Simulation summary

compound	symmetry	method	result
C5H11NO2	Pnma	DFT-HSE06	calculated least direct gap 6.68 eV; calculated band gap with spin-orbit coupling 6.68 eV
hexagonal Dy(OH)3	P63/m	DFT-r2SCAN	electrons per atom (filled shells, Dy 5d) 1.2; band centre from the valence band top (filled shells, Dy 5d) -2.93 eV; electrons per atom (filled shells, O 2p) 5.0; band centre from the valence band top (filled shells, O 2p) -2.57 eV; electrons per atom (filled shells, H 1s) 0.3; band centre from the valence band top (filled shells, H 1s) -5.38 eV